Calculated properties

DFT (PBE) predicts that NiCo2Fe3 (space group Cmmm, orthorhombic) has a density of states within about 0.2 eV of the Fermi level of 0.990 states/eV per atom, a spin polarisation near the Fermi level of -72.41 % and a largest spin moment on one atom of 2.738 μB.
HSEsol predicts that ZnCdGeO4 (space group Pmma, orthorhombic) has a calculated band gap of 2.1 eV.
DFT (r2SCAN) gives AlTaO4 (space group Pc) an energy relative to the Pnc2 structure of 0.510 meV/atom.
PBE+U predicts that Cu3MnRb4F12 (space group Amm2, orthorhombic) has a lattice constant a of 4.193 Å, a lattice constant b of 8.370 Å and a lattice constant c of 16.76 Å.
EAM (force field) gives AuPd2 (space group Immm, orthorhombic) (strained +6.75% in shear between [100] and [010]) an energy relative to the unstrained cell of 12.86 meV/atom and a shear stress of 4.007 GPa.
PET-OMAD-S (machine-learned potential) predicts that Nb2Ta2ZrN5 (space group I4/mmm, tetragonal) has a volume of 11 Å³/atom.
MACE-MPA-0 (machine-learned potential) gives ZnMg6Se7 (space group R-3m, rhombohedral) a volume of 21 Å³/atom.
rSCAN gives ZrGeSiO6 (space group P2) a calculated smallest direct gap of 5.272 eV.
DFT (PBEsol) gives ordered Hg0.5Zn0.5S0.75Se0.25 (space group P3m1, trigonal) a lowest optical phonon at the zone centre (negative if imaginary) of 21.63 cm⁻¹.
DFT (r2SCAN) predicts that CoRh (space group Pm-3m, cubic) (remark: doubtful: it includes the strain energy of another functional's geometry) has an energy relative to the CuPt type structure of -49.73 meV/atom.
DFT (LDA) gives Ta3B2Si (space group P-3m1) (+0.8% uniaxial strain along [0001]) a density of states within about 0.2 eV of the Fermi level of 0.383 states/eV per atom, an energy relative to the unstrained cell of 0.345 meV/atom and a uniaxial stress, positive in tension of 1.383 GPa.
PET-OMAD-S (machine-learned potential) predicts that ordered Ge0.75Si0.25 (space group P-6m2, hexagonal) (uniaxial [0001] strain of -1%) (remark: without LO-TO splitting) has a highest zone-center phonon frequency of 450 cm-1.
DFT (PBEsol) gives Cs2CdPbBr6 (space group Fm-3m) a lattice constant a of 11.34 Å, a density of 4.853 g/cm³, a mean distance to the nearest neighbour of 3.010 Å, a shortest distance from Br to its first shell of neighbours of 2.736 Å and a longest distance from Br to its first shell of neighbours of 2.933 Å.
PBE+D3(BJ) predicts that ordered CdS0.4Se0.4Te0.2 (space group I-4m2, tetragonal) has a volume of 29 Å³/atom.
PET-OMAD-S (machine-learned potential) gives delafossite RhCuO2 ((0001) in-plane biaxial strain of +3.6%, no out-of-plane cell relaxation) an energy relative to the unstrained cell of 27.77 meV/atom and a mean in-plane stress, positive in tension of 10.03 GPa.
PBE0@PBE predicts that ZnSiO3 (space group R32, rhombohedral) has a calculated smallest direct gap of 6.479 eV.